Calculated properties

| formula | system | theory | remark | ΔE vs. bulk α phase (R$\bar{3}$c) + free H$_2$O at 0 K [meV per cation] |
|---|---|---|---|---|
| free-standing α-Al$_2$O$_3$(0001) thin film (corundum, R$\bar{3}$c, 8 cation layers) | indexed in a 4.8 × 4.8 × 13.0 Å basis, double-sided H$_2$O adsorption, 2 per side per 20 Å² cell | r2SCAN on r2SCAN+rVV10 geometries | not checked against measurements | -41.3 |